- MgRh2As (P4/mmm, no. 123): r²SCAN average atomic basin volume of magnesium from Bader analysis 4.9 Å3, average atomic basin volume of rhodium from Bader analysis 18.0 Å3, average atomic basin volume of arsenic from Bader analysis 16.2 Å3
- Ca2Rh3Bi4 (Fmmm): r²SCAN Rh-site μ_spin magnitude (incl. SOC) 0.24 μ_B, net spin magnetic moment including spin–orbit interaction 0.76 μB per formula unit
- Ag2GaBi (R-3m, no. 166): r²SCAN principal EFG component V_zz at the Ag site 3.04 ×10²¹ V/m², EFG asymmetry parameter η at the Ag site 0.00, principal EFG component V_zz at the Ga site 11.8 ×10²¹ V/m², EFG asymmetry parameter η at the Ga site 0.00, magnitude of e²qQ/h at the Ga site 48.6 MHz, highest nuclear quadrupole resonance frequency of gallium 24.3 MHz
- MnPaP2N6 (C2/c, no. 15): r²SCAN hull distance 0.0 meV atom⁻¹, cohesion energy 5.47 eV atom⁻¹, volumetric mass density 6.56 g/cc, energy of formation including the spin-orbit interaction -0.970 eV atom⁻¹